DFT results

r²SCAN predicts that Hf4Co3Au in Pm has a mean distance from the Co site to its 9 nearest neighbours of 2.697 Å.